r2SCAN run on Ba2Ga5Ge (Cmcm, No. 63) finished: mean interband ε2 from 800 to 2500 nm = 27
r2SCAN run on HoAlGe (Cmcm, No. 63) finished: mean interband ε2 from 800 to 2500 nm = 24
r2SCAN run on SnRuS (P21/c, No. 14) finished: mean interband ε2 from 800 to 2500 nm = 28
r2SCAN run on CaGa4 (C2/m, No. 12) finished: mean interband ε2 from 800 to 2500 nm = 47
r2SCAN run on TiPd9Sb2 (P4/mmm, No. 123) finished: mean interband ε2 from 800 to 2500 nm = 44
r2SCAN+rVV10 run on Sc4PI5 (C2/m, No. 12) finished: mean interband ε2 from 800 to 2500 nm = 4.8
r2SCAN run on HfPd2Au2 (C2/m, No. 12) finished: mean interband ε2 from 800 to 2500 nm = 26
r2SCAN run on Y2MgIr (P4/mmm, No. 123) finished: mean interband ε2 from 800 to 2500 nm = 28
r2SCAN run on TiTa3Ir4 (P4/mmm, No. 123) finished: mean interband ε2 from 800 to 2500 nm = 24
r2SCAN run on Ac2IrHg (R-3m) finished: mean interband ε2 from 800 to 2500 nm = 40
r2SCAN run on Ti4Sn2BN (P-3m1) finished: mean interband ε2 from 800 to 2500 nm = 27
r2SCAN run on Nb5Sn2Ge (I4/mcm, No. 140) finished: mean interband ε2 from 800 to 2500 nm = 42
r2SCAN run on CaPd6Al4 (P-6m2) finished: mean interband ε2 from 800 to 2500 nm = 43
r2SCAN run on La2GaGe (Amm2) finished: mean interband ε2 from 800 to 2500 nm = 17
r2SCAN+rVV10 run on La4BiSb2Te (P2/m, No. 10) finished: mean interband ε2 from 800 to 2500 nm = 1.8
r2SCAN run on SrAg2InSn (Imm2) finished: mean interband ε2 from 800 to 2500 nm = 18
r2SCAN run on TaCo5 (Cmmm, No. 65) finished: mean interband ε2 from 800 to 2500 nm = 41
r2SCAN run on Hf2Ir3Pt3 (Pmmm) finished: mean interband ε2 from 800 to 2500 nm = 25
r2SCAN run on SrNiPdSn2 (I-4m2, No. 119) finished: mean interband ε2 from 800 to 2500 nm = 17
r2SCAN run on VNiRuIr (Pmmm, No. 47) finished: mean interband ε2 from 800 to 2500 nm = 65
r2SCAN run on HfCuSi (I4/mmm) finished: mean interband ε2 from 800 to 2500 nm = 18
r2SCAN run on La3Rh9Sn3Si2 (P-62m) finished: mean interband ε2 from 800 to 2500 nm = 36
r2SCAN run on La3Pt4As2 (C2/m) finished: mean interband ε2 from 800 to 2500 nm = 25
r2SCAN+U run on Cr2O3F (Imma, No. 74) finished: mean interband ε2 from 800 to 2500 nm = 4.2